First-principles data

ZrNbO4 [P-4m2]
functional: SevenNet-0 (machine-learned potential)
volume: 11.4 Å3/atom

CdHg2Se3 [P3m1, No. 156]
functional: Stillinger-Weber (force field)
volume: 28.0 Å3/atom